First-principles data

## Al [Fm-3m], Mg solute atom at an Al lattice site, coherent TB on (111),
r2SCAN (VASP) results
remark: this method missed its lab check; no larger than its uncertainty
Δγ per 1% of sites (dilute random solution estimate): -0.7 mJ/m²

## Ru [Fm-3m], Hf_Ru at the (111) intrinsic stacking fault
r2SCAN (VASP) results
remark: this method missed its lab check
Δγ per 1% of sites (dilute random solution estimate): 11.6 mJ/m²

## Cu [Fm-3m], Ag_Cu at the (111) intrinsic stacking fault
r²SCAN results
remark: this method missed its lab check
Δγ per 1% of sites (dilute random solution estimate): -0.6 mJ/m²